Crystal	Case	Functional	Remark	Result
homonuclear pair of neutral indium atoms in isolation	lowest-lying state found, rV(r)/(Z_1Z_2) in atomic units	scalar-relativistic r²SCAN	not checked against measurements	Coulomb screening factor for atoms 0.8 Å apart 0.0156; Coulomb screening factor for atoms 0.9 Å apart 0.0110; Coulomb screening factor for atoms 1 Å apart 0.00798; Coulomb screening factor for atoms 1.1 Å apart 0.00577; Coulomb screening factor for atoms 1.2 Å apart 0.00406; Coulomb screening factor for atoms 1.3 Å apart 0.00283
a-InGaZnO (In:Ga:Zn = 10:1:1)	6 Ga atoms, no defects, quench #4	LAK on r²SCAN geometries	such values missed their lab check; a learned potential made the glass	avg. ⁷¹Ga QCC magnitude (C_Q, all sites) 12.8 MHz; mean absolute value of C_Q (eQV_zz/h) for ⁷¹Ga in the 5 GaO4 units 13.0 MHz
polar orthorhombic (Pca21) ZrO2 with Y on 12.5% of the cation sites, Ge on 6.25% of the cation sites and compensating vacancies on 3.12% of the O sites	stress-free, one quasi-random Zr26Y4Ge2O62 cell, single domain, axis 1 the long one and 3 along the polarization as counted from fluorite	r²SCAN+rVV10	the polar phase is strongly distorted; functionals disagree widely	piezoelectric tensor component e33 at fixed internal coordinates 0.49 C/m²; internal-strain contribution to the piezoelectric constant e33 -1.14 C/m²
iodine substituting for a single silicon atom 0.6 Å beneath the nickel-terminated (100) surface of delta-Ni2Si	lattice constants ordered b < a < c, iodine displaced from the site upon relaxation	rev-vdW-DF2	this method missed its lab check on pure metals; reference state: a host atom moved far off its site	energy of the impurity at this site relative to the same kind of site 3.5 Å deep (negative means more stable here) -3.76 eV
a Si dangling bond (backed by three O) with added F near the interface of SiO2 on Si(001) (model 3)	3.6 Å into the amorphous SiO2 from interface 2	DFT (r2SCAN)	one site in one model; shallow levels aren't counted; a lower structure may be missing	stable defect charge state q from VBM to CBM of Si 0.00 e
ring-opening reaction of cyclo[CCH(O)CHCHCHCH]* to adsorbed CHCHCHCHCCHO over Ir(211)	-	optB88-vdW//rev-vdW-DF2	not checked against measurements	surface reaction energy ΔE, each adsorbate in its own cell -1.05 eV
otherwise H-passivated Si(001)-2×1 surface with rebonded SB steps	reaction SiH3CH3(g) → SiH2CH3* + H* (dissociative adsorption) at the two atoms of the upper terrace's last dimer (bare Si and bare Si), 4.73 nm² surface cell	transition-state theory on HSE06-D3(BJ)//r²SCAN+rVV10 with a ωB97M-V cluster correction	r2SCAN+rVV10 missed its lab check on barriers	log10 r (r in s⁻¹ per free site), from the gas phase at 1 Torr and 400 °C 2.3; log10 r (r in s⁻¹ per free site), from the gas phase at 1 Torr and 600 °C 2.2; log10 r (r in s⁻¹ per free site), from the gas phase at 1 Torr and 800 °C 2.2; log10 r (r in s⁻¹ per free site), from the gas phase at 1 Torr and 1000 °C 2.2; common logarithm of the rate constant in s⁻¹ for the adsorbed reactant to cross the barrier at 400 °C 10.2; common logarithm of the rate constant in s⁻¹ for the adsorbed reactant to cross the barrier at 600 °C 10.6
hafnon (HfSiO4)	H–H defect pair (H_i–H_i), charge -1, spin 1/2, about C2 symmetry, nucleus: O with 1 Si at 1.74 Å and 2 Hf at 2.10 to 2.11 Å, 2.1 Å from the atom with the most spin, mean of 2 alike	hybrid DFT (HSE06)	this charge is never the stable one	principal component of A(¹⁷O) with the smallest absolute value 7.43 MHz; ¹⁷O HFC principal value Aii (second largest in magnitude) 8.06 MHz; oxygen-17 hyperfine interaction tensor eigenvalue farthest from zero -8.85 MHz; A_iso^core(¹⁷O) 3.79 MHz
methylated amorphous SiO2 (a model of SiOCH), with 2.8 Si-CH3 and 1.4 OH per nm², carrying the product of O-H* + Ru(dmbd)(CO)3 → O-Ru(CO)3(dmbd·H)*	reaction Ru(CO)3(dmbd·H)* + H2 → Ru(CO)2(dmbd·H)(H2)* + CO, 1.45 nm² supercell	r²SCAN+rVV10	one patch of a glass that a learned potential made; the saddle may be that of another motion; the slab may have a lower form	Bader atomic charge of the Ru atom taking part in the reaction, at the transition state 1.01 e; Bader atomic charge of the C atom taking part in the reaction, at the transition state 1.21 e
a free-standing (111) film of 2 cation layers cut from monoclinic (P21/c) ZrO2	with 4 × (O replaced by 2 F) on each face per 49 Å² cell	r²SCAN+rVV10	not checked against measurements	surface formation energy (mean of both faces, relative to the crystal and free HF and H2O at 0 K) -0.8 J m-2; formation energy relative to bulk monoclinic P21/c and gas-phase HF and H2O at 0 K -631.1 meV per cation; E_sub per substitution of 2 F for one O on the pristine slab, using HF and producing H2O (negative when energetically favoured) -1.803 eV; unsigned vacuum potential jump ΔV_vac between opposite faces 0.00 eV; shift in bulk-based ionization potential from the bare-slab value (averaged over both surfaces) 2.83 eV
Ni adsorbed on free-standing single-layer h-BN	-	rev-vdW-DF2	such values missed their lab check	donor level (1+/0) above Ev 0.25 eV; ε(+1/0) − E_vac -5.72 eV; acceptor level (0/1−) above Ev 3.86 eV; ε(0/-1) − E_vac -2.12 eV
a-InGaZnO (In:Ga:Zn = 3:2:1)	In atom (bonded to 5 O at 2.04 to 2.24 Å), no defects, quench #2	r²SCAN with semicore states	such values missed their lab check, which had only other elements; a learned potential made the glass	¹¹⁵In quadrupolar coupling constant C_Q -280 MHz
gas-phase dissociation Si(NEt2)⁺ → Si⁺ + NEt2	-	ωB97M-V//ωB97X-D3(BJ)	not checked against measurements	ΔE of dissociation at 0 K 5.89 eV
gas-phase dissociative ionization e⁻ + BCl3(PMe3) → BCl3 + PMe3⁺ + 2 e⁻	-	B2GP-PLYP-D3(BJ)//ωB97X-D3(BJ)	not checked against measurements	thermochemical threshold Eth(0 K) 9.02 eV
gaseous SnH2(PMe3)	-	PBE0-D3(BJ)	-	magnitude of the dipole moment 5.34 D; E(HOMO) -5.52 eV; theoretical E_gap (HOMO-LUMO) 5.00 eV; ZPE 330.2 kJ mol⁻¹; S°(298 K) 409 J/(mol K); harmonic wavenumber of the most intense infrared absorption 1666 cm-1
Al(CH3)ClF on Al-terminated RuAl(100)	-	detailed balance with unit sticking on RPBE//rev-vdW-DF2	the same calculation in rev-vdW-DF2 missed its lab check on binding energies	log10 of the desorption rate constant in s⁻¹ at 200 °C 2.4; log10 of the desorption rate constant in s⁻¹ at 300 °C 5.1; log10 of the desorption rate constant in s⁻¹ at 400 °C 7.0